Crystal	Space group	Theory	Shortest Sc–N bond length [Å]	Shortest Sc–S bond length [Å]
Sc₆N₂S	C2/m	DFT (r2SCAN)	2.22	2.48